DFT (PBEsol) gives Cl_O (site 3 of 4) in monoclinic ordered Mg0.5Zn0.5WO4 (P2) (1 in every 16 substituted) a net spin magnetic moment per cell of 1 μ_B and a maximum spin magnetic moment on a single atom of 0.593 μ_B.
vdW-DF-cx gives Cd_Ga in hexagonal YGa2 (P6/mmm) (1 in every 16 substituted) a mean density of states in a window of roughly ±0.4 eV centred on EF of 0.437 states/eV per atom.
DFT (PBEsol) predicts that the (010) surface of Sr2Ge (Pnma) (7.7 Å film) has a γ_surf of 0.68 J/m^2.
DFT-LDA gives a (010)-oriented surface of orthorhombic ordered Sn0.5Si0.5O2 (Cmmm) (12.9 Å thin film) a valence band maximum below the vacuum level of 7.76 eV.